Calculated properties

r2SCAN meta-GGA predicts that HfZr2N3 (space group Immm) has an average surface energy γ_avg of the Wulff particle of 1.60 J/m^2, a proportion of the equilibrium particle surface occupied by the dominant facet type of 66.2 %, a Wulff shape flatness of 1, an elongation ratio of the Wulff shape of 1, a degree of sphericity of the equilibrium crystal habit of 0.81 and an energy of formation for a particle 5 nanometres in size of -1.747 eV per atom.